crystal, space group, system, functional, remark, result
TiP2Se6, R3, -, r2SCAN, signs depend on the cell's orientation, second harmonic generation (SHG) coefficient d33 14.3 pm/V; second harmonic generation (SHG) coefficient d22 11.8 pm/V; second harmonic generation (SHG) coefficient d31 -1.23 pm/V; second harmonic generation (SHG) coefficient d11 1.15 pm/V
monoclinic Ca2Nb2O7, "P2_1, monoclinic", -, r2SCAN, -, calculated E_g (nonpolar reference) 3.34 eV
orthorhombic CaLaCuSi3, "Fmmm, orthorhombic", -, r2SCAN, -, root-mean-square Fermi velocity 0.45 ×10⁶ m/s; ħω_ln 20 meV; ħω̄_2 24 meV; EPC constant λ × second moment of the phonon energy ⟨ω²⟩ 230 meV²; phonon energy at which the cumulative electron-phonon coupling λ(ω) reaches half its total 19 meV; maximum phonon energy 54 meV
Bi4Ta2O11, P-1, electrons, HSE06 + spin-orbit coupling, -, thermopower S with 1e+18 carriers/cm³ at room temperature -620 μV/K; thermopower S with 1e+19 carriers/cm³ at room temperature -423 μV/K; thermopower S with 1e+20 carriers/cm³ at room temperature -232 μV/K; thermopower S with 1e+21 carriers/cm³ at room temperature -71 μV/K
monoclinic Bi3AsS3, "P2_1/m, monoclinic", -, r²SCAN + spin-orbit coupling, "The undoped crystal's own electrons and holes change the coefficient by 10 μV/K or more up to 10¹⁹ per cm³ at 300 K, up to 10²⁰ at 600 K and up to 10²⁰ at 900 K, and the second set's often at heavier doping and lower temperature too. Those values hang on the gap, and on giving electrons and holes the same relaxation time. r2SCAN usually makes a gap too narrow. HSE06 gives these bands a gap of 0.05 eV", 300 K thermoelectric power (TEP) without doping 42 μV/K; 600 K thermoelectric power (TEP) without doping 36 μV/K; 900 K thermoelectric power (TEP) without doping 5 μV/K
orthorhombic Ca2MgAsP, "Cmc2_1, orthorhombic", -, r2SCAN, -, highest polar longitudinal optical phonon frequency 389 1/cm
wurtzite ZnSe, -, -, r2SCAN, -, largest linear electro-optic coefficient 2.68 pm/V; largest product of the cubed refractive index and the Pockels coefficient 43.2 pm/V; maximum electro-optic figure of merit n³r/ε (ε along the field) 4.50 pm/V
RhAs2, P21/c, electrons, r²SCAN + spin-orbit coupling, "The undoped crystal's own electrons and holes change the coefficient by 10 μV/K or more up to 10¹⁹ per cm³ at 600 K and up to 10²⁰ at 900 K, and the second set's often at heavier doping and lower temperature too. Those values, of which some even have their sign reversed, hang on the gap, and on giving electrons and holes the same relaxation time. r2SCAN usually makes a gap too narrow. HSE06 gives these bands a gap of 0.68 eV", thermopower S with 1e+18 carriers/cm³ at 900 K 62 μV/K; thermopower S with 1e+19 carriers/cm³ at 900 K -28 μV/K; thermopower S with 1e+20 carriers/cm³ at 900 K -326 μV/K; thermopower S with 1e+21 carriers/cm³ at 900 K -194 μV/K
NaIO2F2, Cmcm, at 300 K, r2SCAN, -, median phonon MFP for thermal transport 6.0 nm; κ-weighted median phonon speed 2.0 km/s; median heat-carrier lifetime 2.7 ps
BaCuTe2O7, Ama2, -, r2SCAN, -, thermal pressure coefficient along the a axis at room temperature 2.7 MPa/K; b-axis thermal pressure coefficient at room temperature 2.0 MPa/K; temperature derivative of thermal pressure in the c direction at room temperature 3.1 MPa/K
monoclinic Sc2Se3, "C2/m, monoclinic", -, r2SCAN, -, mean on-site interatomic force constant (IFC) for Sc 115 N/m; mean on-site interatomic force constant (IFC) for Se 105 N/m
rhombohedral YBiSe3, "R3m, rhombohedral", temperature: 600 K, r²SCAN+rVV10, -, phonon frequency at 50% of cumulative κ_lat (grain size 100 nm) 42 1/cm; phonon frequency at 90% of cumulative κ_lat (grain size 100 nm) 92 1/cm